First-principles data

DFT-r2SCAN gives Fe₅SiC (Cmc2₁, No. 36) a DOS(EF) of 0.48 per eV per atom.
DFT-r2SCAN predicts that SrLaZn₄ (Pmmm, No. 47) has a volume-normalised absorption cross-section of a small spherical particle in water over 400–700 nm of 39 μm²/μm³ and a volume-normalised absorption cross-section of a small spherical particle in water over 700–1350 nm of 4.3 μm²/μm³.
DFT-r2SCAN gives Zr₂NbGa (P4/mmm, No. 123) a volume per atom of 20 A^3/atom.
DFT-HSE06 gives Li3CuHf2Se6 (C2/m) a calculated band gap of 1.3 eV.